Calculations on an As atom (bonded to 1 Si at 2.42 Å, 1 Ga at 2.48 Å and 1 In at 2.67 Å; bonded to the added Si; 0.5 Å into the In0.5Ga0.5As from the interface) at a Ga dangling bond (backed by three As) with Si in place of the Ga (charge +1; spin moment 1 μB; 1.0 Å into the In0.5Ga0.5As from the interface) in a stack of Al2O3 layer on the (110) surface of In0.5Ga0.5As with PBEsol ΔSCF on HSE06 geometries (remark: atoms' shifts narrowly missed their lab check; one small model of the interface; the alloy is an ordered stand-in) yield an initial-state component of the As 3d CLS vs. the same atom in the defect-free cell of 0.57 eV and an As 3d ΔBE, final-state part (with defect minus without, same atom) of -0.07 eV.